Calculated properties

hexagonal SrRh$_{3}$Cu$_{2}$ (P6/mmm) / DFT-r2SCAN / formation enthalpy -0.12 eV per atom
orthorhombic SrCaMn$_{2}$P$_{4}$ (Amm2) / DFT-r2SCAN / formation enthalpy -0.97 eV per atom
LuY2O4Br (Cmcm) / DFT-PBEsol / formation enthalpy -3.39 eV per atom
cubic Ti$_{6}$PbBi (F4$_{1}$32) / DFT-r2SCAN / density 7.77 g/cc / crystal binding energy relative to isolated atoms 4.32 eV per atom / electronic DOS g(E$_{F}$) 0.96 per eV per atom
hexagonal TiMnGe (P$\bar{6}$2m), spin polarization neglected / DFT-r2SCAN / density 7.15 g/cc / crystal binding energy relative to isolated atoms 4.33 eV per atom / electronic DOS g(E$_{F}$) 0.39 per eV per atom
orthorhombic Ag$_{3}$Pd$_{5}$O$_{12}$ (Immm) / DFT-r2SCAN / largest atomic magnetic moment 0.24 μB / spontaneous magnetization 0.04 T / absolute spin polarisation at the Fermi level 55 % / energy by which FM order is favored over the best competing order 4 meV per magnetic atom
monoclinic AuSnF$_{8}$ (Cm) / DFT-r2SCAN / formation enthalpy -1.79 eV per atom
spinel mercury chromium selenide, double counting: following, kelvin: 600 / PBEsol+DMFT at 600 K / magnetic-ion contribution to the states at the poorer edge of that gap 40 %
orthorhombic Li$_{2}$NiO$_{2}$F (Immm) / r2SCAN+U (remark: the crystal is unstable) / O$_{2}$ release energy 0.50 eV per molecule
tetragonal Cs$_{2}$InGaTe$_{4}$ (I$\bar{4}$2m) / DFT-HSE06 / calculated direct band gap 2.30 eV
chalcopyrite CdSnP2 (I-42d) / r2SCAN+rVV10 / density 4.82 g/cc / ΔE vs. competing phases -31 meV atom⁻¹ / crystal binding energy relative to isolated atoms 3.14 eV per atom [expt.: density 4.853 g/cm³ (chalcopyrite, X-ray)]
orthorhombic La$_{2}$Ni$_{8}$P (Amm2) / DFT-r2SCAN / volume 14.4 Å³/atom
orthorhombic HgBF$_{4}$ (Pmm2) / DFT-r2SCAN / volume 15.2 Å³/atom
trigonal La$_{3}$Sb$_{2}$As (P$\bar{3}$m1) / DFT-r2SCAN / formation enthalpy -1.62 eV per atom
orthorhombic potassium ferrite (KFeO$_{2}$) (Pna2$_{1}$), double counting: following, kelvin: 600 / PBEsol+DMFT at 600 K / smaller of the magnetic-ion shares of the valence and conduction band edge states in DMFT, taken as 0 when no gap exists or a wide band sets it 39 %
tetragonal dicalcium cuprate (Ca$_{2}$CuO$_{3}$) (I$\bar{4}$m2) / a learned potential, which relaxed it where DFT didn't / average atomic volume at the MLIP-relaxed geometry 14.02 Å³/atom / formation energy from geometry optimization with a machine learning interatomic potential alone -2.314 eV per atom / energy above hull (E$_{hull}$) from relaxation with only a machine learning interatomic potential 141 meV atom⁻¹